DFT results

mBEEF run on Sn8GePb7 (P-4) (remark: doubtful: it includes the strain energy of another functional's geometry) finished: enthalpy of formation = 0.07 eV per atom